{"compound": "4H-SiC", "system": "defect pair of a vanadium-for-Si substitution and a Cl-for-C substitution, 4H polytype, charge +2, spin 1, on the quasi-cubic site of C and the quasi-cubic site of Si, about C3v symmetry, nucleus: Cl with 3 Si at 2.29 Å and 1 V at 2.35 Å, part of the defect, 2.35 Å from the atom with the most spin", "method": "HSE06", "quadrupolar coupling constant C_Q of chlorine-35 [MHz]": 5.38, "EFG asymmetry (V_xx − V_yy)/V_zz": 0.00, "spin-up minus spin-down electron count in the atom's Voronoi cell [electrons]": 0.033, "site-projected net spin of s character (PAW sphere) [electrons]": -0.002, "atomic p spin population ρ_p (PAW sphere) [electrons]": -0.011, "d-projected spin magnetization within the atom's PAW sphere [electrons]": 0.014}